Simulation summary

[DFT (r2SCAN)] amorphous In-Ga-Zn oxide (In:Ga:Zn = 2:1:1), In atom (bonded to 4 O; 3.79 Å from the defect) at an O vacancy (charge +2; the missing O was bonded to 2 In, 1 Ga and 1 Zn; nearest metals Zn at 2.2 Å, Ga at 2.4 Å, In at 2.4 Å, In at 2.6 Å and Zn at 3.5 Å) (remark: not checked against measurements; a learned potential made the glass; without the cell's charged background, about 0.2 eV higher per unit of positive charge; with the core hole its sign may differ): initial-state contribution to the In 1s binding energy shift from the average over In atoms in the defect-free film = 0.18 eV, initial-state ΔBE(In 1s) vs. the same atom without the defect = -0.01 eV
[DFT (r2SCAN)] amorphous indium gallium zinc oxide with an atomic ratio of In:Ga:Zn = 10:1:1, In atom (bonded to 5 O; 3.83 Å from the defect) at an O vacancy holding two H (charge 0; as two H on metals; the missing O was bonded to 3 In; nearest metals In at 1.7 Å, In at 2.3 Å, In at 2.3 Å, In at 3.1 Å and In at 3.6 Å) (remark: not checked against measurements; a learned potential made the glass; with the core hole its sign may differ): initial-state contribution to the In 1s binding energy shift from the average over In atoms in the defect-free film = 0.46 eV, initial-state ΔBE(In 1s) vs. the same atom without the defect = 0.03 eV
[DFT (r2SCAN)] amorphous InGaO_x (In/Ga = 2/1), In atom (bonded to 6 O; 3.49 Å from the defect) at interstitial H (charge +1; as a hydroxyl; nearest metals Ga at 2.5 Å, Ga at 2.6 Å, Ga at 2.6 Å, In at 2.8 Å and In at 2.9 Å) (remark: not checked against measurements; a learned potential made the glass; without the cell's charged background, about 0.2 eV higher per unit of positive charge; with the core hole its sign may differ): initial-state contribution to the In 1s binding energy shift from the average over In atoms in the defect-free film = -0.41 eV, initial-state ΔBE(In 1s) vs. the same atom without the defect = 0.03 eV
[DFT (r2SCAN)] amorphous InGaZnO4 (cooled at 3 K/ps), In atom (bonded to 6 O; 3.87 Å from the defect) at an O vacancy (charge +2; the missing O was bonded to 1 In, 1 Ga and 2 Zn; nearest metals Zn at 2.1 Å, Zn at 2.3 Å, In at 2.5 Å, Zn at 3.0 Å and Ga at 3.1 Å) (remark: not checked against measurements; a learned potential made the glass; includes a lasting rearrangement of the glass; without the cell's charged background, about 0.2 eV higher per unit of positive charge; with the core hole its sign may differ): initial-state contribution to the In 1s binding energy shift from the average over In atoms in the defect-free film = 0.21 eV, initial-state ΔBE(In 1s) vs. the same atom without the defect = 0.47 eV